{"compound": "Zn4SnPbGe2As8", "space_group": "C2", "method": "PBEsol", "mean Sn–neighbor distance (4 nearest neighbors) [Å]": 2.619, "mean Pb–neighbor distance (4 nearest neighbors) [Å]": 2.684}
{"compound": "MgYRh2SnSi", "space_group": "C2/m", "method": "r2SCAN", "mean Sn–neighbor distance (4 nearest neighbors) [Å]": 2.706, "mean Si–neighbor distance (4 nearest neighbors) [Å]": 2.448}
{"compound": "SnPbSb2O4Cl2", "space_group": "Amm2", "method": "PBEsol", "mean Sn–neighbor distance (4 nearest neighbors) [Å]": 2.368}